DFT (PBEsol) gives KReF6 [Fm-3m] (+3% uniaxial strain along [110], other dimensions held) a calculated band gap E_g of 0.0 eV. r2SCAN meta-GGA gives CdHg3Zn4Se8 [P3m1] a calculated band gap E_g of 0.2 eV. DFT (PBEsol) predicts that PtCu [C2] (-3.6% biaxial strain in the (100) plane) has a calculated band gap E_g of 0.0 eV. In the lab, unstrained WC (P-6m2) shows a band gap of 0 eV (a metal, no gap). HSEsol gives hexagonal WC [P-6m2] (-1.2% uniaxial strain along [1-100]) a calculated band gap E_g of 0.0 eV. HSE06 hybrid DFT gives RbAlAsH [P63mc] a calculated band gap E_g of 2.8 eV. SCAN0 gives SrBiCuS2Se [Cmcm] a calculated band gap E_g of 3.0 eV. rev-vdW-DF2 gives ordered WS1.5Se0.5 [Cm] (+2.4% biaxial strain in the (100) plane) a calculated band gap E_g of 0.7 eV. DFT-LDA gives BaSrLaFeO6 [F-43m] (remark: not the ground state) a calculated band gap E_g of 0.4 eV. HSE06 hybrid DFT gives Mg2AgAuSe4 [Cmmm] a calculated band gap E_g of 0.5 eV. HSE06 hybrid DFT gives zinc gallate (ZnGa2O4) [Cmcm] a calculated band gap E_g of 3.6 eV. DD-r²SCANH gives CO2 [P42/mnm] a calculated band gap E_g of 11.8 eV. r2SCAN meta-GGA predicts that SnGeSi2N4 [I-4] has a calculated band gap E_g of 0.0 eV. HSE06+D3(BJ) predicts that C6H14N4O4Te2 [P-1] (at 1 GPa) has a calculated band gap E_g of 2.4 eV. DFT (PBEsol) gives Co2Pt4AuCu [P4mm] (+3% biaxial strain in the (110) plane) a calculated band gap E_g of 0.0 eV. HSE06 hybrid DFT predicts that AgNi3Cu2 [P-3m1] (on the lattice of CoNi3Cu2) (remark: doubtful: the cell isn't fully relaxed) has a calculated band gap E_g of 0.0 eV. DFT (PBEsol) predicts that BaGe3O4 [P-62c] has a calculated band gap E_g of 2.1 eV.